Computed values

According to PBEsol, Al2YbLuO6 [#164] has a calculated density of 7.423 g cm⁻³, an average nearest-neighbor distance of 1.922 Å, a unit cell dimension a of 3.362 Å, a unit cell dimension c of 11.38 Å and an average of the 6 shortest interatomic distances from the Lu site of 2.189 Å.

According to HSE06@PBE, SnSi3Ge4 [#215] ((001)-plane biaxial strain: -1%) has a computed energy gap of 0.68 eV.

According to PBEsol, WNb4Si [#124] has a formation energy of -0.06 eV per atom.

According to PBE, PbCdO3 [#155] has a V/N of 14.8 Å3/atom.